First-principles data

| Compound | Symmetry | Case | Functional | Remark | Result |
|---|---|---|---|---|---|
| 4H-CSi | P6_3mc | As incorporated on the Si sublattice complexed with the C self-interstitial (As_Si–C_i), 4H polytype, charge -1, C1 symmetry | r²SCAN | - | length of the defect's C-C bond 1.454 angstrom; net spin magnetic moment 0 μB |
| diamond(111), with one H on each top C atom | - | surface C atom (bonded to 3 C, and to Hf of the adsorbate; 0.1 Å above the adsorbate-free surface's top heavy atom) beside the adsorbed product of the step C-H* + HfCl4 → C-HfCl3* + HCl, coverage 1.14 per nm² | r2SCAN+rVV10 | the product may have lower forms | bond length d(C-C) 1.55 angstrom; bond length between surface C and adsorbate Hf 2.31 angstrom |